Calculated properties

STeW in R3m, no. 160
functional: r2SCAN
calculated energy gap: 0.60 eV

Na4O8SSe in F222, no. 22
functional: r2SCAN
highest Γ-point phonon frequency of the simulation cell: 1113 cm⁻¹
energy relative to the composition-weighted average of Na2SeO4 and Na2SO4 in their Fddd forms: 3.146 meV atom⁻¹

Hf2VC3 in C2/m, (100) surface, 13.5 Å film
functional: PET-OMat-S (machine-learned potential)
specific surface energy: 1.54 J/m2

Ga5InP6 in Cm, no. 8, neutral Ga vacancy defect (VGa) (site 3 of 3), 36-atom cell
functional: PBEsol
average displacement of first-nearest-neighbor atoms away from the defect site: -0.167 Å
greatest distance moved by any host atom: 0.312 Å

half-Heusler MnNiSb(110) surface in F-43m, no. 216, 6.3 Å film
functional: PBEsol
largest local magnetic moment (spin contribution): 4.087 μ_B

LiPZn, film, in (110) orientation,, about 14 Å thick, with Ag for the outermost Li
functional: PBE+D3(BJ)
calculated minimum direct energy gap: 0.585 eV

Mg2S3Se2Zn3(11-20) surface in R3m, no. 160, 5.9 Å film
functional: PBEsol
average distance from each atom to its closest neighbor: 2.344 Å
geometric slab thickness excluding atomic radii: 4.584 Å
shortest nearest-neighbor distance: 2.235 Å

MgSiO3 in C2/m, (100) surface, 6.2 Å film
functional: rigid-ion Morse (force field)
specific surface energy: 0.86 J/m2